| formula | space group | method | result |
|---|---|---|---|
| LaRhGa2 | Cmcm | r2SCAN meta-GGA | lanthanum electric field gradient (V$_{zz}$) 9.41 ×10²¹ V/m²; electric field gradient asymmetry η at the lanthanum nucleus 0.12; magnitude of the La quadrupole coupling constant 46.9 MHz; La NQR frequency ν$_{NQR}$ (highest line) 10.0 MHz; rhodium electric field gradient (V$_{zz}$) 13.0 ×10²¹ V/m²; electric field gradient asymmetry η at the rhodium nucleus 0.28 |
| zircon-type HfSiO$_4$ | - | r2SCAN meta-GGA | hafnium electric field gradient (V$_{zz}$) 13.7 ×10²¹ V/m²; electric field gradient asymmetry η at the hafnium nucleus 0.00; magnitude of the Hf quadrupole coupling constant 1117 MHz; Hf NQR frequency ν$_{NQR}$ (highest line) 239 MHz; silicon electric field gradient (V$_{zz}$) -2.14 ×10²¹ V/m²; electric field gradient asymmetry η at the silicon nucleus 0.00 |
| hexagonal Sc$_3$RhPd$_2$Ga$_3$ | P$\bar{6}$2m, No. 189 | r2SCAN meta-GGA | scandium electric field gradient (V$_{zz}$) -0.60 ×10²¹ V/m²; electric field gradient asymmetry η at the scandium nucleus 0.03; magnitude of the Sc quadrupole coupling constant 3.20 MHz; Sc NQR frequency ν$_{NQR}$ (highest line) 0.686 MHz; rhodium electric field gradient (V$_{zz}$) 8.27 ×10²¹ V/m²; electric field gradient asymmetry η at the rhodium nucleus 0.00 |
| Mg2ZrRh | I4/mmm | r2SCAN meta-GGA | zirconium electric field gradient (V$_{zz}$) -0.11 ×10²¹ V/m²; electric field gradient asymmetry η at the zirconium nucleus 0.00; magnitude of the Zr quadrupole coupling constant 0.483 MHz; Zr NQR frequency ν$_{NQR}$ (highest line) 0.145 MHz; rhodium electric field gradient (V$_{zz}$) -1.76 ×10²¹ V/m²; electric field gradient asymmetry η at the rhodium nucleus 0.00 |
| tetragonal Ca$_2$AgSb | P4/mmm, No. 123 | r²SCAN+rVV10 | antimony electric field gradient (V$_{zz}$) -14.9 ×10²¹ V/m²; electric field gradient asymmetry η at the antimony nucleus 0.00; magnitude of the Sb quadrupole coupling constant 195 MHz; Sb NQR frequency ν$_{NQR}$ (highest line) 58.6 MHz |
| orthorhombic MgNiAl$_4$ | Pmma, No. 51 | r2SCAN meta-GGA | magnesium electric field gradient (V$_{zz}$) -1.61 ×10²¹ V/m²; electric field gradient asymmetry η at the magnesium nucleus 0.55; magnitude of the Mg quadrupole coupling constant 7.73 MHz; Mg NQR frequency ν$_{NQR}$ (highest line) 2.20 MHz; nickel electric field gradient (V$_{zz}$) -0.81 ×10²¹ V/m²; electric field gradient asymmetry η at the nickel nucleus 0.05 |
| trigonal Ac$_2$SiCl$_2$ | P$\bar{3}$m1, No. 164 | r²SCAN+rVV10 | actinium electric field gradient (V$_{zz}$) 8.06 ×10²¹ V/m²; electric field gradient asymmetry η at the actinium nucleus 0.00; silicon electric field gradient (V$_{zz}$) -0.25 ×10²¹ V/m²; electric field gradient asymmetry η at the silicon nucleus 0.00; chlorine electric field gradient (V$_{zz}$) 0.071 ×10²¹ V/m²; electric field gradient asymmetry η at the chlorine nucleus 0.00 |
| monoclinic BaLaTcN$_4$ | P2$_1$/m, No. 11 | r2SCAN meta-GGA | barium electric field gradient (V$_{zz}$) -6.95 ×10²¹ V/m²; electric field gradient asymmetry η at the barium nucleus 0.35; magnitude of the Ba quadrupole coupling constant 39.7 MHz; Ba NQR frequency ν$_{NQR}$ (highest line) 20.2 MHz; lanthanum electric field gradient (V$_{zz}$) 11.7 ×10²¹ V/m²; electric field gradient asymmetry η at the lanthanum nucleus 0.69 |